α-cristobalite SiO2(101) with 4.9 single silanols per nm², band of the bend of OH bonded to Si (the lower in wavenumber of 2 such; one mode per cell) at the reacting site after the step O-H* + SiH3(NiPr2) → O-SiH3* + HNiPr2, 1.6 nm² cell by rev-vdW-DF2 (remark: such values missed their lab check in r2SCAN+rVV10; the product may have lower forms; less sure, as it couples to atoms that were held) => harmonic vibrational wavenumber ν̃ 856 1/cm
gaseous RuOI⁻, quintet, anion of: iodooxoruthenium by ωB97X-D3(BJ) => harmonic wavenumber of normal mode 1 of 4 in order of increasing frequency 90 1/cm, harmonic wavenumber of normal mode 2 of 4 in order of increasing frequency 91 1/cm, harmonic wavenumber of normal mode 3 of 4 in order of increasing frequency 176 1/cm, harmonic wavenumber of normal mode 4 of 4 in order of increasing frequency 851 1/cm
β-Si3N4(0001) with OH and NH coverages of 6.0 and 6.0 nm⁻², band of the N-H stretch of hydrogen-bonded NH bonded to two Si (9 modes per cell), 1.5 nm² cell by r²SCAN+rVV10 (remark: such values missed their lab check in r2SCAN+rVV10) => intensity-weighted mean harmonic frequency 3405 1/cm, harmonic wavenumber after deuteration (H → D) 2487 1/cm
diamond-cubic Ge [Fd-3m], Sb on Ge's site next to interstitial H, at the measured lattice, charge 0, C3v symmetry, local vibrational mode: the 2nd highest of 2, a bend or wag of H across its bond to Ge, 2-fold degenerate by r2SCAN (remark: the cell may be too small) => ω_harm 756 1/cm, harmonic frequency calculated in the 64-atom host supercell with one k-point 771 1/cm, harmonic LVM frequency ω after D-for-H substitution at the defect 536 1/cm
hydroxyl-terminated α-Al2O3(0001) (15.3 μ-OH/nm²), band of the bend of OH bonded to two Al (the highest in wavenumber of 4 such; one mode per cell) at the reacting site before the step O-H* + SiMe3Cl → O-SiMe3* + HCl, 1.4 nm² cell by r²SCAN+rVV10 (remark: such values missed their lab check in r2SCAN+rVV10) => harmonic vibrational wavenumber ν̃ 968 1/cm, harmonic wavenumber after deuteration (H → D) 726 1/cm
diamond cubic Si [Fd-3m], C on Si's site next to Te on Si's site, charge 0, C3v symmetry, local vibrational mode: the only one, 2-fold degenerate by HSE06 at r²SCAN's lattice => harmonic frequency calculated in the 64-atom host supercell with one k-point 814 1/cm
H-capped, bilayer-stepped (0001) surface of the 4H polytype of SiC, band of the bend of SiH bonded to three C (2 modes per cell) at the reacting site before the step H* + H* → H2(g) (at an atom of a step's edge and the lower terrace's nearest (C-H and Si-H); with very narrow terraces), 2.6 nm² cell by rev-vdW-DF2 (remark: less sure, as it couples to atoms that were held) => intensity-weighted mean harmonic frequency 782 1/cm
bare monoclinic HfO2(-111), band of the skeletal bend at N bonded to two C and two Hf (mixed with the rock of CH3 bonded to N; the higher in wavenumber of 2 such; one mode per cell) at the reacting site after the step SiMe3(NMe2) → SiMe3* + NMe2*, 1.3 nm² cell by rev-vdW-DF2 (remark: such values missed their lab check in r2SCAN+rVV10; the product may have lower forms) => harmonic vibrational wavenumber ν̃ 528 1/cm
monoclinic ZrO2, C_O center, charge +3, at a 3-fold site of O, C1 symmetry, local vibrational mode: the 2nd highest of 2, mainly a stretch of O-C by HSE06 at r²SCAN's lattice (remark: its lab check passed, but had no case like this) => ω_harm 1014 1/cm
wurtzite GaN [P63mc], Si_Ga center, charge +1, C3v symmetry, local vibrational mode: the 2nd highest of 5, mostly of atoms other than the defect's Si by HSE06 at r²SCAN's lattice (remark: may lie within the host's longitudinal optical band) => ω_harm 776 1/cm
gaseous Be(OH)⁻, singlet, anion of: hydroxoberyllium by ωB97X-D3(BJ) => harmonic wavenumber of normal mode 1 of 3 in order of increasing frequency 596 1/cm, harmonic wavenumber of normal mode 2 of 3 in order of increasing frequency 1032 1/cm, harmonic wavenumber of normal mode 3 of 3 in order of increasing frequency 3852 1/cm
zinc blende Si0.5Ge0.5, H_i-H_i pair, an ordered alloy, charge 0, C2v symmetry, local vibrational mode: the 3rd highest of 4, mainly a rattling of the whole H2 molecule by r2SCAN => ω_harm 694 1/cm, harmonic frequency calculated in the 64-atom host supercell with one k-point 711 1/cm, harmonic frequency with both H atoms of the defect replaced by D 499 1/cm